With MVS, we obtain for Hf3S2Se3Te in P1 a calculated band gap of 1.08 eV.

Calculations on InZn2 in Cmcm with GGA-PBEsol (remark: without LO-TO splitting) yield a maximum zone-center phonon frequency (no LO-TO splitting) of 157 cm⁻¹.